Relaxed structures from a DFT study of the aqueous cleavage of the Si-O bond of Si(CH=CH2)(CH3)2-OSiH3 (a cluster model of a silylated oxide or low-k film) by water; 3 further explicit waters

They can include metastable forms and fragments. Learned potentials proposed many of the starting structures.

The reactants' complex (4 C, 20 H, 5 O and 2 Si atoms, singlet), relaxed in B3LYP-D4 in a continuum of water:
31
pbc="F F F"
C -0.322 2.525 -1.138
C -1.011 1.389 -1.345
Si -0.25 -0.31 -1.444
C -0.407 -0.983 -3.174
C 1.504 -0.305 -0.837
O -1.141 -1.309 -0.424
Si -2.451 -2.307 -0.558
O 2.282 -0.817 2.729
O -0.592 1.792 2.126
O -0.463 -0.943 2.315
O 2.137 1.921 2.448
H -0.806 3.508 -1.123
H 0.762 2.522 -0.977
H -2.096 1.471 -1.502
H 0.176 -0.365 -3.876
H -1.457 -0.979 -3.512
H -0.029 -2.017 -3.231
H 1.574 0.101 0.183
H 2.137 0.31 -1.496
H 1.91 -1.33 -0.831
H -2.824 -2.739 0.807
H -2.113 -3.491 -1.385
H -3.585 -1.586 -1.186
H 0.513 -1.002 2.447
H 2.538 -1.011 3.643
H -0.766 1.948 1.182
H -0.623 0.806 2.218
H -0.616 -1.157 1.373
H 2.326 0.168 2.652
H 2.533 2.224 1.617
H 1.159 1.967 2.298

The products' complex (4 C, 20 H, 5 O and 2 Si atoms, singlet), relaxed in B3LYP-D4 in a continuum of water:
31
pbc="F F F"
C 1.979 1.787 0.782
C 1.441 0.619 0.39
Si 0.306 -0.447 1.424
C -0.107 0.393 3.032
C 1.062 -2.13 1.662
O -0.825 -1.375 -2.003
Si 0.255 -2.557 -2.424
O -0.802 2.76 -1.012
O -0.908 1.112 -3.196
O -2.739 1.406 0.337
O -1.105 -0.715 0.549
H 1.769 2.219 1.768
H 2.655 2.365 0.141
H 1.704 0.252 -0.614
H 0.803 0.566 3.629
H -0.594 1.367 2.862
H -0.791 -0.234 3.627
H 1.287 -2.611 0.696
H 2.006 -2.051 2.226
H 0.38 -2.79 2.223
H 1.638 -2.186 -2.028
H -0.092 -3.848 -1.779
H 0.177 -2.688 -3.897
H -2.922 1.832 1.188
H -0.861 0.203 -2.813
H -0.135 1.18 -3.777
H -0.794 2.198 -1.828
H -2.085 1.998 -0.118
H -0.008 2.482 -0.523
H -0.947 -1.156 -1.033
H -1.749 0.045 0.509

An intermediate (4 C, 20 H, 5 O and 2 Si atoms, singlet), relaxed in B3LYP-D4 in a continuum of water:
31
pbc="F F F"
C -0.154 -2.166 1.606
C -0.324 -1.254 0.636
Si 0.317 0.525 0.724
C 1.737 0.798 1.932
C -0.145 1.981 -0.389
O 1.536 -0.039 -0.726
Si 2.947 -0.835 -0.74
O -2.554 -0.312 -1.949
O -0.161 -0.537 -2.651
O -1.075 0.992 1.866
O -3.125 0.614 0.296
H -0.509 -3.201 1.513
H 0.36 -1.926 2.546
H -0.84 -1.587 -0.274
H 2.276 -0.143 2.132
H 1.396 1.199 2.899
H 2.468 1.507 1.508
H -0.679 2.766 0.167
H -0.791 1.666 -1.222
H 0.762 2.419 -0.833
H 4.102 0.05 -0.407
H 3.201 -1.396 -2.098
H 2.992 -1.975 0.222
H -1.524 -0.382 -2.202
H -2.926 -1.211 -1.975
H 0.527 -0.337 -1.933
H 0.02 0.084 -3.373
H -1.179 0.352 2.586
H -3.561 1.472 0.173
H -2.74 0.091 -0.978
H -2.353 0.783 0.943

A reactant or product on its own (4 C, 10 H, 1 O and 1 Si atoms, singlet), relaxed in B3LYP-D4 in a continuum of water:
16
pbc="F F F"
C -1.507 1.766 1.017
C -0.808 0.621 1.091
Si 0.214 -0.098 -0.295
C 2.024 -0.1 0.141
C -0.395 -1.817 -0.687
O 0.087 0.887 -1.645
H -1.517 2.376 0.106
H -2.1 2.147 1.857
H -0.845 0.06 2.037
H 2.197 -0.693 1.053
H 2.623 -0.542 -0.672
H 2.389 0.924 0.325
H -0.341 -2.458 0.21
H -1.444 -1.799 -1.027
H 0.217 -2.282 -1.477
H -0.793 1.007 -2.032
